First-principles data

* IrCu4Zn (No. 65): DFT (r2SCAN) resistivity times mean free path along worst axis 12.0 ×10⁻¹⁶ Ω m²